GaLiAu (F4̄3m, no. 216) by DFT (PBEsol) → a 6.009 Å
AlB₅N₆ (Cm, no. 8) by rVV10 → a 13.09 Å, cell length b 2.598 Å, cell length c 7.114 Å